r2SCAN predicts that Sn substituting for Si at the (110) twin boundary in MnP-type NiSi (substituting for Si 1.9 Å from the boundary plane, one solute atom per 0.68 nm²) (remark: not checked against measurements) has an energy change on moving the solute from a substitutional site in bulk NiSi to the segregation site of 0.09 eV.
ωB97M-V//ωB97X-D3(BJ) gives the gas-phase dissociation HNMe2⁺ → NMe2⁺ + H (parent molecule: dimethylamine) (remark: not checked against measurements; a ground state's spin is unsure; the ion is taken intact, though it has a lower isomer) a ΔE_diss(0 K) of 4.55 eV.
r²SCAN+rVV10 gives the reaction Cl* + H* → HCl(g) (recombinative desorption) at the two atoms of one dimer (Ge-Cl and Ge-H) on hydrogen-covered Ge₀.₈₇₅Sn₀.₁₂₅ (001) surface with 2×1 periodicity, apart from the reaction site, with in-plane lattice constrained to germanium (ε = −1.9%) (surface cell area 2.56 nm²) (remark: one random arrangement of the alloy) a d(Cl–H) at the TS (bond formed) of 1.40 Å, a TS bond length of the Ge–H bond that is cleaved of 2.12 Å, a TS bond length of the Ge–Cl bond that is cleaved of 2.69 Å and a lower bound on ν_imag at the transition state of 102 1/cm.
transition-state theory on optB88-vdW//r²SCAN+rVV10 predicts that the reaction C6H11O* + H2 → C6H12O + H* at a full inhibitor layer of 3-hexyne (bound by hexyne + H* → C6H11*; 2.7 per nm²) on a-TiO₂ (4.1 OH/nm²) (1.46 nm² slab cell, gas phase at 10 Pa) (remark: r2SCAN+rVV10 missed its lab check on layers' densities and losses; one patch of a glass that a learned potential made; the loss may only thin the layer) has a common logarithm of the net per-site reaction rate in s⁻¹ at 150 °C, competition from other reactions ignored of -21.3, a common logarithm of the net per-site reaction rate in s⁻¹ at 250 °C, competition from other reactions ignored of -15.8, a common logarithm of the net per-site reaction rate in s⁻¹ at 350 °C, competition from other reactions ignored of -12.1 and a common logarithm of the net per-site reaction rate in s⁻¹ at 450 °C, competition from other reactions ignored of -9.5.